Computed values

Formula & Space group & Functional & Volume [Å³ per atom] \\
\hline
Zr6PtAl2 & No. 189 & vdW-DF-cx & 20.5 \\